{"formula": "bare TiN(100) vs. a-SiO2, σ(OH) = 4.1 nm⁻²", "case": "initial uptake of tricarbonyl(trimethylenemethane)ruthenium after the inhibitor benzenethiol (100 Pa; a layer with a one-molecule gap in each cell wherever it stays), P_prec = 10 Pa", "xc": "transition-state theory on rev-vdW-DF2//r2SCAN+rVV10 (no better than guessing on published processes)", "remark": "this method missed its lab check on sticking probabilities; first steps on ideal surfaces, not a film's selectivity; one patch of a glass that a learned potential made; the limits are for a further step that takes 1 s or no time; the reference surface relaxed to a lower form; the slab has a lower form; this approach missed its lab check on selectivity; uptake on TiN(100) is rough", "lower limit of log10(uptake rate on TiN(100) / uptake rate on SiO2) at 250 °C": -4.3, "lower limit of log10(uptake rate on TiN(100) / uptake rate on SiO2) at 350 °C": -5.0, "upper limit of lg(R_TiN(100)/R_SiO2) at T = 250 °C": -2.0, "upper limit of lg(R_TiN(100)/R_SiO2) at T = 350 °C": 0.4}